Simulation summary

Task: estimate the PBEsol result for In5GaP3Sb3 (P3m1, #156).
Answer: bulk modulus 53 GPa